At the optB88-vdW//rev-vdW-DF2 level, the bond scission of adsorbed SiH2(CH3)2 that gives SiH(CH3)2* and H* on ruthenium (0001) (remark: the same calculation in rev-vdW-DF2 missed its lab check; it probably has a faster way to split; no saddle was found on the path; a reactant or product has no intact minimum) shows an energy of the proposed path's top relative to the gas-phase reactant of -2.32 eV. According to RPBE//rev-vdW-DF2, the splitting of an adsorbed H2O2 molecule into 2 OH adspecies on Mo(110) (remark: no saddle, as the path falls straight to the products; a reactant or product has no intact minimum) has an energy of the proposed path's top relative to the gas-phase reactant of -1.16 eV. According to r2SCAN+rVV10//rev-vdW-DF2, the reaction I2* → 2 I* on Al-terminated Al3Ti(110) (remark: the same calculation in rev-vdW-DF2 missed its lab check; no saddle, as the path falls straight to the products; a reactant or product has no intact minimum) has an energy of the proposed path's top relative to the gas-phase reactant of -2.84 eV. According to optB88-vdW//rev-vdW-DF2, the splitting of surface-bound SiClI3 into surface-bound SiClI2 and one iodine adatom on the silicon/titanium-terminated (131) face of C54 TiSi2 (a-axis shortest, c-axis longest) (remark: the same calculation in rev-vdW-DF2 missed its lab check; it probably has a faster way to split; no saddle, as the path falls straight to the products; a reactant or product has no intact minimum) has an energy of the proposed path's top relative to the gas-phase reactant of -2.90 eV.